Simulation summary

With PBEsol on r²SCAN geometries, we obtain for Ge diffusing by the vacancy mechanism in Ti$_{3}$SiC$_{2}$ [No. 194] (substitutional on the Si site, paired with V_Si) (remark: not checked against measurements; activation energies built on it missed their lab check) a migration barrier (within the (001) plane) of 0.77 eV and a top of the highest hop in which the guest moves (above the lowest guest-vacancy pair) of 0.77 eV.
Calculations on an unsupported ($\bar{1}$11) nanosheet comprising 6 cationic layers of m-HfO$_{2}$ (P21/c) (scandium doping in the outermost cation plane, 2 Sc in place of Hf plus 1 O vacancy per 44 Å², bare surfaces) with r²SCAN+rVV10 (remark: not checked against measurements) yield a mean change on doping in the bond vectors of cation layer 1 (counted from the face near the dopants) of 0.37 Å, a mean change on doping in the bond vectors of cation layer 2 (counted from the face near the dopants) of 0.06 Å, a mean change on doping in the bond vectors of cation layer 3 (counted from the face near the dopants) of 0.02 Å, a mean change on doping in the bond vectors of cation layer 4 (counted from the face near the dopants) of 0.01 Å, a mean change on doping in the bond vectors of cation layer 5 (counted from the face near the dopants) of 0.01 Å and a mean change on doping in the bond vectors of cation layer 6 (counted from the face near the dopants) of 0.01 Å.
Calculations on the reaction CH$_{3}$CH$_{2}$OH* + Br* → CH$_{3}$CH$_{2}$O* + HBr* on Mo(110) precovered with 5.3 Br per nm² (periodic surface cell of 1.12 square nanometres) with harmonic transition-state theory on RPBE//rev-vdW-DF2 (remark: the layer rearranges into a higher form than its reference, and a lower one may exist) yield a log10 of the forward rate constant in s⁻¹ (200 °C, per site at unit coverages) of -2.2, a log10 of the forward rate constant in s⁻¹ (300 °C, per site at unit coverages) of 0.2, a log10 of the forward rate constant in s⁻¹ (400 °C, per site at unit coverages) of 2.0 and a log10 of the backward rate constant in s⁻¹ (300 °C, per site at unit coverages) of 9.8.
With RPBE//r²SCAN+rVV10, we obtain for the reaction N(surface) + 3/2 Br2(g) → 3 Br(surface) + 1/2 N2(g) on reconstructed clean β-Si$_{3}$N$_{4}$(0001) surface after replacement of 0.7 N atoms per nm² with 3 Br each (in-plane supercell area: 1.50 nm2) (remark: not checked against measurements; a rebuilt layer, which a real surface needn't reach; its edge-sharing tetrahedra may be unusually reactive) a mean reaction energy (from zero up to this coverage) of -5.67 eV.